Simulation summary

We ran DFT-PBE on tetragonal Sr2FePtO6 in P4/mmm, tetragonal and found that its mean density of states in a window of roughly ±0.4 eV centred on EF is 0.413 states/eV per atom, its spin polarisation of the electronic states near the Fermi level is -20.53 % and its maximum spin magnetic moment on a single atom is 2.982 Bohr magnetons.
We ran rev-vdW-DF2 on Pb substituting for Bi (site 1 of 3) in nevskite (BiSe) in P-3m1 (1 in 18) and found that its a is 4.221 Å, its c-axis length is 23.22 Å, its average distance from the impurity site to the 3 nearest atoms is 3.129 Å and its relative change in mean atomic volume is -0.104 %.
We ran PBE+D3(BJ) on the (110) surface of B3 magnesium selenide (10.5 Å thick film) (remark: doubtful: it includes the strain energy of another functional's geometry) and found that its surface energy γ is 0.69 J m⁻².
When the (100) surface of monoclinic Mn2AlAs in P21, monoclinic (4.7 Å thick film) is calculated with DFT (r2SCAN) (remark: doubtful: it includes the strain energy of another functional's geometry), the surface energy γ is 0.96 J m⁻².
When Ga substituting for Zn (next to 4 S) in Zn5S3Se2 in I-4m2 (1 in 25) is calculated with DFT (r2SCAN) (remark: doubtful: the moment doesn't fit the electron count, so bands are partly filled on this k-mesh), the total spin moment per cell is 0.750 Bohr magnetons and the maximum spin magnetic moment on a single atom is 0.175 Bohr magnetons.
We ran hybrid DFT (HSE06) on a sheet of rhombohedral ordered AlTe0.5Se0.5 in R3m, rhombohedral (2-layer) and found that its calculated lowest direct bandgap is 2.683 eV.
We ran DFT-PBE on the (10-10) surface of rhombohedral ZrTaB2 in R-3m, rhombohedral (5.8 Å thick film) and found that its WF is 4.24 eV.
We ran MEAM (force field) on the (0001) surface of hcp Pd in P63/mmc (13.7 Å film) and found that its surface energy γ is 1.38 J m⁻². As measured, Pd (fcc, Fm-3m) has a mean surface energy of 2.1 J/m².